Simulation summary

Q: What does r2SCAN+rVV10 give for a freestanding (0001)-oriented film of wurtzite GaN (P63mc, 10 cation layers thick) (2×2 cell, with 1 × (N³⁻ added on the positive face and N³⁻ taken off on the negative face) per 35 Å² cell) (remark: not checked against measurements)?
A: The surface stress f along the 6.37 Å cell axis (f > 0 for tension) is -0.63 N/m, the surface stress component perpendicular to the 6.37 Å axis (positive in tension) is -0.64 N/m and the shear surface stress abs(f12) (axis 1 along the 6.37 Å lattice vector) is 0.00 N/m.